ScPd2In2 (P-3m1), neutral Pd-on-Sc antisite, 30-atom simulation cell / DFT (r2SCAN) / average displacement of first-nearest-neighbor atoms away from the defect site: 0.041 angstrom / maximum host-atom displacement: 0.105 angstrom